First-principles data

Task: estimate the optB88-vdW//PBE0-D3(BJ) result for the gas-phase reaction Al(CH3CH(CH2)CH3)2Cl → Al(CH3CH(CH2)CH3)(CH3CHCH2)Cl + CH3 (remark: not checked against measurements).
Answer: enthalpy change for the reaction at 298 K 300.9 kJ/mol

Q: What does r2SCAN-D4//ωB97X-D3(BJ) give for PtCl2(CO)2 + HI → PtClI(CO)2 + HCl (gas-phase protonolysis) (remark: the same calculation in ωB97M-V missed its lab check on transition metals' reaction enthalpies)?
A: The molar reaction enthalpy ΔrH at T = 298 K is -33.3 kJ/mol.

Q: What does rev-vdW-DF2//PBE0-D3(BJ) give for the gas-phase reaction CH3CH(CH3)CH(CH3)CH3 → 2 CH3CHCH3 (remark: not checked against measurements)?
A: The enthalpy change for the reaction at 298 K is 328.1 kJ/mol.

Q: What does PBE0-D3(BJ)//ωB97X-D3(BJ) give for the gas-phase reaction MoOCl4 + Si(OOH)(OSiH3)3 → MoO(OOSi(OSiH3)3)Cl3 + HCl (second reactant: a molecular model of a hydroperoxide; surface modeled: silica) (remark: not checked against measurements; the new group bends back onto the metal, which a surface may not allow)?
A: The molar reaction enthalpy ΔrH at T = 298 K is -31.5 kJ/mol.

Q: What does r2SCAN-D4//PBE0-D3(BJ) give for the gas-phase reaction AsH2(tBu) + H2O → AsH2(OH) + isobutane (remark: not checked against measurements)?
A: The ΔH(298 K) of reaction is 4.5 kJ/mol.

Q: What does ωB97M(2)//PBE0-D3(BJ) give for the gas-phase reaction SiH3Br → SiH2 + HBr?
A: The ΔH(298 K) of reaction is 312.3 kJ/mol.

Q: What does ωB97M-V//ωB97X-D3(BJ) give for the gas-phase insertion BBr3 + SiH2 → BBr2SiH2Br?
A: The molar reaction enthalpy ΔrH at T = 298 K is -232.4 kJ/mol, the Gibbs free energy change for the reaction at 100 °C and 1 bar is -178.5 kJ/mol, the Gibbs free energy change for the reaction at 200 °C and 1 bar is -163.3 kJ/mol, the Gibbs free energy change for the reaction at 300 °C and 1 bar is -148.1 kJ/mol and the Gibbs free energy change for the reaction at 400 °C and 1 bar is -133.0 kJ/mol.

Q: What does PBE0-D3(BJ) give for the gas-phase reaction Sn(NMe2)4 + HF → SnF(NMe2)3 + HNMe2 (remark: not checked against measurements)?
A: The ΔH(298 K) of reaction is -63.4 kJ/mol and the reaction entropy ΔSr (298 K, 1 bar) is 50 J/(mol K).

Task: estimate the r2SCAN-D4//PBE0-D3(BJ) result for the gas-phase reaction Te(NiPr2)2 → Te(NHiPr)(NiPr2) + propene (remark: not checked against measurements).
Answer: ΔH(298 K) of reaction 61.3 kJ/mol

Q: What does ωB97M(2)//PBE0-D3(BJ) give for the gas-phase reaction CH3NHCCH → CH3NCCH + H (remark: not checked against measurements)?
A: The enthalpy change for the reaction at 298 K is 353.9 kJ/mol.

Q: What does ωB97M(2)//PBE0-D3(BJ) give for the gas-phase reaction ZnH(tBu) → Zn + isobutane (remark: not checked against measurements)?
A: The ΔH(298 K) of reaction is -55.7 kJ/mol.

Q: What does ωB97M-V//PBE0-D3(BJ) give for the gas-phase reaction Zr(N(CH3)2)3Cp → Zr(CH3NCH2)(N(CH3)2)Cp + HN(CH3)2 (remark: not checked against measurements)?
A: The enthalpy change for the reaction at 298 K is 202.9 kJ/mol.

Task: estimate the PBE0-D3(BJ)//ωB97X-D3(BJ) result for the gas-phase reaction HN(CH3)2 + Si(O)(OSiH3)2 → Si(OH)(OSiH3)2(N(CH3)2) (second reactant: a molecular model of a silanone, which is an Si=O; surface modeled: silica) (remark: not checked against measurements).
Answer: molar reaction enthalpy ΔrH at T = 298 K -261.5 kJ/mol

Task: estimate the r2SCAN+rVV10//PBE0-D3(BJ) result for the gas-phase reaction TiBr3 → TiBr2 + Br (remark: not checked against measurements).
Answer: enthalpy change for the reaction at 298 K 388.4 kJ/mol

Q: What does ωB97M-V//PBE0-D3(BJ) give for the gas-phase reaction In(NEtMe)3 → InH(NEtMe)2 + MeN=CHMe (remark: not checked against measurements)?
A: The ΔH(298 K) of reaction is 67.2 kJ/mol, the ΔrG (298 K, 1 bar) is 12 kJ/mol, the ΔrG (500 K, 1 bar) is -28 kJ/mol and the ΔrG (700 K, 1 bar) is -68 kJ/mol.

Q: What does RPBE//PBE0-D3(BJ) give for the gas-phase reaction CH3N(CH3)CHCHN(CH3)CH3 → CH3N(CH3)CCH + HN(CH3)2 (remark: not checked against measurements)?
A: The enthalpy change for the reaction at 298 K is 126.3 kJ/mol.

Task: estimate the r2SCAN-D4//ωB97X-D3(BJ) result for the gas-phase reaction of Zn(C2H5)2 with (CH3)2NNH2 to form Zn(CH3N(CH3)NH)(C2H5) by proton transfer and C2H6 elimination.
Answer: molar reaction enthalpy ΔrH at T = 298 K -53.6 kJ/mol

Q: What does ωB97M-V//PBE0-D3(BJ) give for the gas-phase reaction Ti(C5Me5)(OiPr)3 → Ti(C5Me5)H(OiPr)2 + Me2CO (remark: not checked against measurements)?
A: The ΔH(298 K) of reaction is 180.5 kJ/mol, the ΔrG (298 K, 1 bar) is 123 kJ/mol, the ΔrG (500 K, 1 bar) is 82 kJ/mol and the ΔrG (700 K, 1 bar) is 41 kJ/mol.

Q: What does CCSD(T)//PBE0-D3(BJ) give for the gas-phase reaction NiHI → Ni + HI (remark: not checked against measurements; spin-orbit coupling is treated only roughly; a ground state's spin is unsure; a large T1 diagnostic; the program warned about an electronic state)?
A: The ΔH(298 K) of reaction is 187.5 kJ/mol.

Q: What does r2SCAN-D4//ωB97X-D3(BJ) give for the gas-phase ligand exchange Ir(acac)(CO)2 + Al(C2H5)3 → Ir(C2H5)(CO)2 + Al(C2H5)2(acac) (acac: acetylacetonate) (remark: not checked against measurements)?
A: The molar reaction enthalpy ΔrH at T = 298 K is -99.2 kJ/mol.

Task: estimate the RPBE//PBE0-D3(BJ) result for the gas-phase reaction Co(acac)3 → Co(acac)2 + acac (acac: acetylacetonate) (remark: not checked against measurements).
Answer: enthalpy change for the reaction at 298 K 169.3 kJ/mol

Q: What does ωB97M-V//ωB97X-D3(BJ) give for the gas-phase protolysis Rh(CH2CHCH2)3 + CH3CH(CH3)OH → Rh(CH3CH(CH3)O)(CH2CHCH2)2 + CH3CHCH2 (remark: this method missed its lab check on transition metals' reaction enthalpies)?
A: The molar reaction enthalpy ΔrH at T = 298 K is 59.6 kJ/mol, the Gibbs free energy change for the reaction at 100 °C and 1 bar is 56.8 kJ/mol, the Gibbs free energy change for the reaction at 200 °C and 1 bar is 56.9 kJ/mol, the Gibbs free energy change for the reaction at 300 °C and 1 bar is 57.2 kJ/mol and the Gibbs free energy change for the reaction at 400 °C and 1 bar is 57.6 kJ/mol.

Q: What does PW6B95-D3(BJ)//ωB97X-D3(BJ) give for the abstraction MoOCl4(g) + CH3(g) → MoOCl3(g) + CH3Cl(g) (remark: the same calculation in ωB97M-V missed its lab check on transition metals' reaction enthalpies)?
A: The molar reaction enthalpy ΔrH at T = 298 K is -155.2 kJ/mol.

Q: What does r2SCAN-D4//ωB97X-D3(BJ) give for the gas-phase reaction between TaF5 and SiF2 yielding the insertion product Ta(SiF3)F4 (remark: the same calculation in ωB97M-V missed its lab check on transition metals' reaction enthalpies)?
A: The molar reaction enthalpy ΔrH at T = 298 K is -108.7 kJ/mol.